First-principles data

- GaNiV (P63/mmc, hexagonal), (11-20) facet, 8.2 Å film: DFT-PBEsol density of states within about 0.2 eV of the Fermi level 0.802 states/eV per atom